DFT results

At the PBEsol level, Cu₆Ni₅Rh (P2/m) (remark: without LO-TO splitting) shows a highest phonon wavenumber at q = 0 (without LO–TO splitting) of 291 cm-1. According to MACE-MPA-0 (machine-learned potential), Ag₂Cu₇ (C2/m) (remark: without LO-TO splitting) has a highest phonon wavenumber at q = 0 (without LO–TO splitting) of 230 cm-1. At the PBEsol level, RuPtNi2Al4 (P4mm) (remark: without LO-TO splitting) shows a highest phonon wavenumber at q = 0 (without LO–TO splitting) of 408 cm-1. According to PBEsol, BaCsH₆Ir (F4̄3m) (remark: without LO-TO splitting) has a highest phonon wavenumber at q = 0 (without LO–TO splitting) of 1990 cm-1. According to PBEsol, FeMn₂Ni₂Pt (P4mm) (remark: without LO-TO splitting) has a highest phonon wavenumber at q = 0 (without LO–TO splitting) of 274 cm-1. According to PBEsol, Ir₇Rh₃ (C2/m) (remark: without LO-TO splitting) has a highest phonon wavenumber at q = 0 (without LO–TO splitting) of 220 cm-1. According to PBEsol, Ge₂LaPtRh (P4/nmm) (remark: without LO-TO splitting) has a highest phonon wavenumber at q = 0 (without LO–TO splitting) of 243 cm-1. At the LDA level, CsIn₂O₂Rb (Cm) (remark: without LO-TO splitting) shows a highest phonon wavenumber at q = 0 (without LO–TO splitting) of 394 cm-1.